Calculated properties

NbMo3C2N2 in Pmm2
functional: PBEsol
DOS within ~0.2 eV of EF: 0.217 states/eV per atom

LuLaTe6 in Amm2, -1.2% uniaxial strain along [100]
functional: vdW-DF-C09
DOS within ~0.2 eV of EF: 0.251 states/eV per atom

BaVS₃ (barium vanadium trisulfide) in P6₃/mmc, hexagonal, +4.5% shear strain between [0001] and [1-100]
functional: optB88-vdW
DOS within ~0.2 eV of EF: 0.706 states/eV per atom
spin polarization near the Fermi level: 81.44 %
largest single-site spin moment (m_max): 0.757 μ_B

WC (tungsten monocarbide) in P6₃mc, hexagonal
functional: WC
DOS within ~0.2 eV of EF: 0.239 states/eV per atom
average Fermi velocity: 3.651 10⁵ m/s

WTaSe₄ in P6̄m2, hexagonal
functional: LDA
DOS within ~0.2 eV of EF: 0.438 states/eV per atom

L12 Cu₃Au, +2.25% shear strain between [110] and [001]
functional: PBEsol
DOS within ~0.2 eV of EF: 0.280 states/eV per atom
average Fermi velocity: 8.411 10⁵ m/s
E_strain: 1.518 meV per atom
shear component of the stress tensor: 1.738 GPa

antiperovskite RhFe₃N
functional: revTPSS
DOS within ~0.2 eV of EF: 0.786 states/eV per atom
spin polarization near the Fermi level: -43.91 %
largest single-site spin moment (m_max): 2.608 μ_B

InBP₂ in P3m1, trigonal, on the lattice of GaBP2
functional: PBE
DOS within ~0.2 eV of EF: 0.155 states/eV per atom
average Fermi velocity: 3.335 10⁵ m/s

antiperovskite SnCo₃C
functional: PBE
DOS within ~0.2 eV of EF: 0.768 states/eV per atom
spin polarization near the Fermi level: -23.11 %
largest single-site spin moment (m_max): 0.610 μ_B

PtTaS₄ in P2/m, monoclinic
functional: r²SCAN
DOS within ~0.2 eV of EF: 0.569 states/eV per atom

CSi₃ in P3m1, trigonal, +2.4% uniaxial strain along [0001], other dimensions held
functional: PBE
DOS within ~0.2 eV of EF: 0.221 states/eV per atom
average Fermi velocity: 5.250 10⁵ m/s
stress along the uniaxial loading direction (positive for tension): 6.790 GPa

AlB2-type TiB2 in P6/mmm
functional: PBE
DOS within ~0.2 eV of EF: 0.132 states/eV per atom

NbTaGe2 in Pmm2
functional: PBEsol
DOS within ~0.2 eV of EF: 0.376 states/eV per atom
average Fermi velocity: 6.302 10⁵ m/s

Li₆CSe in P6̄m2, hexagonal
functional: r²SCAN
DOS within ~0.2 eV of EF: 0.083 states/eV per atom

NiNd₂O₄ in I4/mmm, tetragonal
functional: PBE+U
remark: not the ground state; doubtful
DOS within ~0.2 eV of EF: 0.257 states/eV per atom
spin polarization near the Fermi level: -29.31 %

MnFePtPd in Cmmm, +1% biaxial strain in the (001) plane
functional: PBEsol
DOS within ~0.2 eV of EF: 0.979 states/eV per atom
spin polarization near the Fermi level: -47.00 %
largest single-site spin moment (m_max): 3.536 μ_B
E_strain: 3.050 meV per atom
average in-plane stress (tensile positive): 3.601 GPa

HfMoS₄ in P6̄m2, hexagonal
functional: PBE+D3(BJ)
remark: doubtful
DOS within ~0.2 eV of EF: 0.141 states/eV per atom

Hg3Sb in Pmm2, on the lattice of Ag3Sb
functional: LDA
DOS within ~0.2 eV of EF: 0.383 states/eV per atom
average Fermi velocity: 10.17 10⁵ m/s

Sn₂WS₂Se₄ in P3m1, trigonal
functional: LDA
DOS within ~0.2 eV of EF: 0.217 states/eV per atom

TaNbCN in P3m1, +1.5% uniaxial strain along [0001]
functional: LAK
DOS within ~0.2 eV of EF: 0.519 states/eV per atom
average Fermi velocity: 4.045 10⁵ m/s

Au3CdPb in P3m1
functional: PBEsol
DOS within ~0.2 eV of EF: 0.292 states/eV per atom
single-crystal elastic constant C11: 112.8 GPa
single-crystal elastic constant C12: 99.26 GPa
single-crystal elastic constant C13: 68.18 GPa
single-crystal elastic constant C33: 119.9 GPa
single-crystal elastic constant C44: 20.19 GPa

Co₂Ru₂MoTa in Imm2, orthorhombic
functional: WC
DOS within ~0.2 eV of EF: 1.494 states/eV per atom
spin polarization near the Fermi level: -1.55 %
largest single-site spin moment (m_max): 0.315 μ_B

In₂TeS in P4/mmm, tetragonal
functional: PW91
DOS within ~0.2 eV of EF: 0.482 states/eV per atom

ZnLi₃ in Fm3̄m, cubic
functional: LDA
DOS within ~0.2 eV of EF: 0.433 states/eV per atom
average Fermi velocity: 7.597 10⁵ m/s
VRH shear modulus G: 12.09 GPa
polycrystalline Young's modulus (Hill): 32.10 GPa
single-crystal elastic constant C11: 35.04 GPa
single-crystal elastic constant C12: 29.01 GPa